At the HSE level, Si-site Al in FeSi-type TcSi (sublattice concentration 1/16) shows a density of electronic states g(E) within roughly 0.4 eV on either side of the Fermi level of 0.489 states/eV per atom.
At the GGA-PBEsol level, a neutral Rh-on-Mg antisite defect in ordered Mg0.5Zn0.5Rh [No. 123] (32-atom simulation cell) shows a density of electronic states g(E) within roughly 0.4 eV on either side of the Fermi level of 0.829 states/eV per atom.
At the GGA-PBEsol level, Mn3PtN [No. 115] shows a density of electronic states g(E) within roughly 0.4 eV on either side of the Fermi level of 0.815 states/eV per atom and a largest atomic spin magnetic moment of 2.570 μ_B.
According to r²SCAN, Ir-site Pt (4-fold site) in La3Ir4P4 [No. 71] (sublattice concentration 1/12) has a density of electronic states g(E) within roughly 0.4 eV on either side of the Fermi level of 0.380 states/eV per atom.
At the LDA level, UCoAl [No. 189] shows a density of electronic states g(E) within roughly 0.4 eV on either side of the Fermi level of 1.702 states/eV per atom, a spin polarization near EF of 28.25 % and a largest atomic spin magnetic moment of 0.799 μ_B.
According to GGA-PBEsol, Al-site Sn in CoPt2Al [No. 139] (sublattice concentration 1/8) has a density of electronic states g(E) within roughly 0.4 eV on either side of the Fermi level of 0.729 states/eV per atom, a spin polarization near EF of -58.01 %, a M_tot per cell of 15.95 μ_B and a largest atomic spin magnetic moment of 1.691 μ_B.
According to GGA-PBEsol, Ba3CrN3 [P63/m] has a density of electronic states g(E) within roughly 0.4 eV on either side of the Fermi level of 0.259 states/eV per atom.
At the N12 level, ZrTiAs2Se2 [No. 44] shows a density of electronic states g(E) within roughly 0.4 eV on either side of the Fermi level of 0.242 states/eV per atom.
According to MS-PBEl, HfTiGe [No. 157] has a density of electronic states g(E) within roughly 0.4 eV on either side of the Fermi level of 0.615 states/eV per atom.
At the HISS level, a neutral vanadium-on-Ni antisite defect (10-fold site) in VNi5In [No. 123] (28-atom simulation cell) shows a density of electronic states g(E) within roughly 0.4 eV on either side of the Fermi level of 0.232 states/eV per atom, a spin polarization near EF of 5.97 %, a M_tot per cell of 10.48 μ_B and a largest atomic spin magnetic moment of 2.053 μ_B.
At the r²SCAN level, CaRuRhC2 [No. 119] shows a density of electronic states g(E) within roughly 0.4 eV on either side of the Fermi level of 0.337 states/eV per atom.
At the GGA-PBEsol level, C-site Ge (site 3 of 3) in Ti8C4O3 [No. 12] (sublattice concentration 1/8) shows a density of electronic states g(E) within roughly 0.4 eV on either side of the Fermi level of 0.444 states/eV per atom.
At the HSE level, Hf-site Nb (12-fold site) in Hf6GeAs2 [No. 157] (sublattice concentration 1/18) shows a density of electronic states g(E) within roughly 0.4 eV on either side of the Fermi level of 0.383 states/eV per atom.
According to GGA-PBEsol, In-site Ga in Pt9ZnIn2 [No. 123] (sublattice concentration 1/4) has a density of electronic states g(E) within roughly 0.4 eV on either side of the Fermi level of 0.699 states/eV per atom.
At the HSE level, Sr2Ca2Au [No. 12] shows a density of electronic states g(E) within roughly 0.4 eV on either side of the Fermi level of 0.825 states/eV per atom.
At the r2SCAN+rVV10 level, B-site C in Ta2Co6B [No. 225] (sublattice concentration 1/4) shows a density of electronic states g(E) within roughly 0.4 eV on either side of the Fermi level of 0.475 states/eV per atom, a M_tot per cell of 3.029 μ_B and a largest atomic spin magnetic moment of 0.304 μ_B.
At the r²SCAN level, Sn substituting for Ge in Cu2Sb-type MnAlGe [P4/nmm] (25% Sn) shows a density of electronic states g(E) within roughly 0.4 eV on either side of the Fermi level of 0.404 states/eV per atom, a spin polarization near EF of 17.34 %, a M_tot per cell of 9.822 μ_B and a largest atomic spin magnetic moment of 2.749 μ_B.
According to vdW-DF2, YPtCuGa2 [No. 129] has a density of electronic states g(E) within roughly 0.4 eV on either side of the Fermi level of 0.529 states/eV per atom.
At the GGA-PBEsol level, Si-site Co in NiSi [No. 59] (dopant: Co, 25%) shows a density of electronic states g(E) within roughly 0.4 eV on either side of the Fermi level of 0.795 states/eV per atom.
At the HSE level, Ti substituting for Mo (next to 8 Mo and 4 Ru) in Mo5Ru8Co [Cm] (1 in 15) shows a density of electronic states g(E) within roughly 0.4 eV on either side of the Fermi level of 0.746 states/eV per atom.
According to GGA-PBEsol, a neutral Zn vacancy in Cu2ZnAlSe4 [I-42m] (32-atom cell) has a density of electronic states g(E) within roughly 0.4 eV on either side of the Fermi level of 0.563 states/eV per atom.
At the GGA-PBEsol level, Si-site Cu (site 2 of 3) in Fe11Si5 [No. 221] (sublattice concentration 1/10) shows a density of electronic states g(E) within roughly 0.4 eV on either side of the Fermi level of 0.872 states/eV per atom, a spin polarization near EF of 30.57 %, a M_tot per cell of 23.57 μ_B and a largest atomic spin magnetic moment of 2.490 μ_B.
According to r2SCAN-L, ScPt2 [Fddd] has a density of electronic states g(E) within roughly 0.4 eV on either side of the Fermi level of 0.342 states/eV per atom.
At the GGA-PBEsol level, Ge-site As (site 2 of 4) in Sc2Nb3Ge3 [No. 38] (sublattice concentration 1/12) shows a density of electronic states g(E) within roughly 0.4 eV on either side of the Fermi level of 0.542 states/eV per atom.
According to r2SCAN+SOC, a neutral Pt-site vacancy (site 1 of 5) in NbPt12Al3 [No. 123] (32-atom simulation cell) has a density of electronic states g(E) within roughly 0.4 eV on either side of the Fermi level of 0.427 states/eV per atom.
At the optB86b-vdW level, B substituting for C in W2Cr2CN3 [P-6m2] (1 in 4) shows a density of electronic states g(E) within roughly 0.4 eV on either side of the Fermi level of 0.548 states/eV per atom.
At the r2SCAN+rVV10 level, NbFeNi2 [No. 139] shows a density of electronic states g(E) within roughly 0.4 eV on either side of the Fermi level of 0.643 states/eV per atom, a spin polarization near EF of -40.48 % and a largest atomic spin magnetic moment of 2.525 μ_B.
According to HSEsol, Au substituting for Co in HfCo2Ga [P4/mmm] (1 in 16) (remark: doubtful: the average over energy may be far from the value at the Fermi level itself, and can even change the other way) has a density of electronic states g(E) within roughly 0.4 eV on either side of the Fermi level of 0.356 states/eV per atom.
At the N12 level, LuY2Fe3Co6 [No. 166] shows a density of electronic states g(E) within roughly 0.4 eV on either side of the Fermi level of 1.079 states/eV per atom, a spin polarization near EF of -42.13 % and a largest atomic spin magnetic moment of 2.386 μ_B.
According to HSE, Sb substituting for Se (site 3 of 3) in Nb2W2S5Se3 [P1] (1 in 6) has a density of electronic states g(E) within roughly 0.4 eV on either side of the Fermi level of 0.425 states/eV per atom.
At the HSE level, Ti-site vanadium (next to 8 Al and 4 Ti) in Ti3InAl2 [No. 123] (sublattice concentration 1/12) shows a density of electronic states g(E) within roughly 0.4 eV on either side of the Fermi level of 0.507 states/eV per atom.
At the vdW-DF2 level, Co8Pt3 [No. 12] shows a density of electronic states g(E) within roughly 0.4 eV on either side of the Fermi level of 1.235 states/eV per atom, a spin polarization near EF of -51.80 % and a largest atomic spin magnetic moment of 1.678 μ_B.